We ran r2SCAN meta-GGA on an O atom (bonded to 2 Ga and 1 Zn; 3.79 Å from the defect) at an O vacancy holding two H (charge +2; as one H on metal and a hydroxyl; the missing O was bonded to 2 In and 2 Zn; nearest metals In at 2.0 Å, In at 2.2 Å, Zn at 2.2 Å, Zn at 2.3 Å and Ga at 3.4 Å) in amorphous InGaZnO4 of low density (5.24 g/cm³) (remark: not checked against measurements; a learned potential made the glass; without the cell's charged background, about 0.2 eV higher per unit of positive charge; with the core hole its sign may differ) and found that its O 1s XPS binding energy shift (initial-state approximation) referenced to the mean of all O sites in the defect-free film is 0.12 eV and its defect-induced initial-state shift in the O 1s binding energy of the same atom is 0.31 eV.